Calculated properties

velikite (SnHgCu2S4), uniaxial ε_[110] = +2%, ε_⊥ = 0 | DFT-r2SCAN | average distance from each atom to its closest neighbor: 2.373 Å | shortest Cu–neighbor distance in the first coordination shell: 2.321 Å | distance from Cu to its farthest first-shell neighbor: 2.330 Å
monoclinic NbCa5O6 in C2/m, uniaxial ε_[100] = +2.4%, ε_⊥ = 0 | DFT-PBEsol | average distance from each atom to its closest neighbor: 2.283 Å | shortest Ca–neighbor distance in the first coordination shell: 2.332 Å | distance from Ca to its farthest first-shell neighbor: 2.487 Å